r2SCAN on HSE06 geometries run on diamond cubic Si (Fd-3m), interstitial Pt, charge +1, spin 1/2, about C2h symmetry, nucleus: Si with 4 Si at 2.36 to 2.37 Å, 5.96 Å from the atom with the most spin, mean of 4 alike (remark: probably depends on the cell's size; the isotropic part lacks core polarization) finished: Fermi-contact hyperfine coupling a for silicon-29 = -3.74 MHz, b(²⁹Si) (A∥ = a + 2b) = -1.94 MHz
r2SCAN on HSE06 geometries run on 4H-SiC (P63mc), interstitial C next to interstitial O, 4H polytype, charge -1, spin 1/2, about Cs symmetry, nucleus: Si with 4 C at 1.76 to 1.89 Å, 1.76 Å from the atom with the most spin (remark: the isotropic part lacks core polarization) finished: Fermi-contact hyperfine coupling a for silicon-29 = 31.6 MHz, b(²⁹Si) (A∥ = a + 2b) = 0.85 MHz